DFT results

crystal & space group & system & theory & result \\
\hline
ZnZr2Si & Amm2 & neutral silicon vacancy, 28 atoms/cell & HSE06 & average DOS within approximately ±0.4 eV of the Fermi level 0.556 states/eV per atom \\
(100) NiRhFeMo surface & I-4m2 & 9.1 Å thick & PBEsol & calculated bandgap 0.00 eV \\